Simulation summary

r²SCAN+rVV10 predicts that K3OI (space group Pm-3m) has a single-axis rms displacement u_rms (K, 0 K) of 0.067 Å, a single-axis rms displacement u_rms (O, 0 K) of 0.069 Å and a single-axis rms displacement u_rms (I, 0 K) of 0.050 Å.
r²SCAN gives CuTe2 (space group Pa-3) a single-axis rms displacement u_rms (Cu, 0 K) of 0.055 Å and a single-axis rms displacement u_rms (Te, 0 K) of 0.041 Å.
r²SCAN gives Ba2InSbO6 (space group Fm-3m) a single-axis rms displacement u_rms (Ba, 0 K) of 0.035 Å, a single-axis rms displacement u_rms (In, 0 K) of 0.030 Å, a single-axis rms displacement u_rms (Sb, 0 K) of 0.027 Å and a single-axis rms displacement u_rms (O, 0 K) of 0.062 Å.
r²SCAN predicts that AlIn3N4 (space group Cm) has a single-axis rms displacement u_rms (In, 0 K) of 0.034 Å, a single-axis rms displacement u_rms (Al, 0 K) of 0.045 Å and a single-axis rms displacement u_rms (N, 0 K) of 0.052 Å.
r²SCAN predicts that Zr2NiS4 (space group Cm) has a single-axis rms displacement u_rms (Ni, 0 K) of 0.044 Å, a single-axis rms displacement u_rms (Zr, 0 K) of 0.038 Å and a single-axis rms displacement u_rms (S, 0 K) of 0.047 Å.
r²SCAN predicts that BaRhB2O6 (space group R-3) has a single-axis rms displacement u_rms (Ba, 0 K) of 0.039 Å, a single-axis rms displacement u_rms (Rh, 0 K) of 0.031 Å, a single-axis rms displacement u_rms (B, 0 K) of 0.053 Å and a single-axis rms displacement u_rms (O, 0 K) of 0.060 Å.
r²SCAN+rVV10 gives Bi2Ge2Te5 (space group R3m) a single-axis rms displacement u_rms (Bi, 0 K) of 0.038 Å, a single-axis rms displacement u_rms (Ge, 0 K) of 0.049 Å and a single-axis rms displacement u_rms (Te, 0 K) of 0.041 Å.
r²SCAN gives Ir2BaB2 (space group I4/mmm) a single-axis rms displacement u_rms (Ba, 0 K) of 0.039 Å, a single-axis rms displacement u_rms (Ir, 0 K) of 0.027 Å and a single-axis rms displacement u_rms (B, 0 K) of 0.059 Å.
r²SCAN+rVV10 predicts that CaRb4Br6 (space group R-3c) has a single-axis rms displacement u_rms (Rb, 0 K) of 0.058 Å, a single-axis rms displacement u_rms (Ca, 0 K) of 0.054 Å and a single-axis rms displacement u_rms (Br, 0 K) of 0.055 Å.
r²SCAN+U+rVV10 gives VO3H2 (space group C2/c) a single-axis rms displacement u_rms (V, 0 K) of 0.039 Å, a single-axis rms displacement u_rms (O, 0 K) of 0.058 Å and a single-axis rms displacement u_rms (H, 0 K) of 0.122 Å.
r²SCAN gives ZrMgN2 (space group R-3m) a single-axis rms displacement u_rms (Mg, 0 K) of 0.052 Å, a single-axis rms displacement u_rms (Zr, 0 K) of 0.032 Å and a single-axis rms displacement u_rms (N, 0 K) of 0.052 Å.
r²SCAN predicts that Tb2OS2 (space group P21/c) has a single-axis rms displacement u_rms (Tb, 0 K) of 0.032 Å, a single-axis rms displacement u_rms (O, 0 K) of 0.053 Å and a single-axis rms displacement u_rms (S, 0 K) of 0.050 Å.
r²SCAN gives Cr3AlZn2Se8 (space group R-3m) a single-axis rms displacement u_rms (Zn, 0 K) of 0.046 Å, a single-axis rms displacement u_rms (Al, 0 K) of 0.053 Å, a single-axis rms displacement u_rms (Cr, 0 K) of 0.042 Å and a single-axis rms displacement u_rms (Se, 0 K) of 0.040 Å.
r²SCAN gives Bi2ErO4Br (space group P4/mmm) a single-axis rms displacement u_rms (Er, 0 K) of 0.031 Å, a single-axis rms displacement u_rms (Bi, 0 K) of 0.030 Å, a single-axis rms displacement u_rms (O, 0 K) of 0.056 Å and a single-axis rms displacement u_rms (Br, 0 K) of 0.051 Å.
r²SCAN predicts that Ba2PO3N (space group Pnma) has a single-axis rms displacement u_rms (Ba, 0 K) of 0.038 Å, a single-axis rms displacement u_rms (P, 0 K) of 0.041 Å, a single-axis rms displacement u_rms (O, 0 K) of 0.065 Å and a single-axis rms displacement u_rms (N, 0 K) of 0.061 Å.
r²SCAN predicts that Sr2Pt3O8 (space group R-3m) has a single-axis rms displacement u_rms (Sr, 0 K) of 0.038 Å, a single-axis rms displacement u_rms (Pt, 0 K) of 0.026 Å and a single-axis rms displacement u_rms (O, 0 K) of 0.052 Å.